Q: What does r2SCAN-L give for the (101) surface plane of Hf2Ni2Ga in P4/mbm (11.8 Å thick layer)?
A: The electronic density of states near the Fermi level (within about 0.2 eV) is 0.706 states/eV per atom.

Task: estimate the DFT-LDA result for the (001) surface plane of Cu4ZrS4 in I-42m (16.0 Å thick layer) (remark: doubtful: it includes the strain energy of another functional's geometry).
Answer: E_surf 0.27 J/m²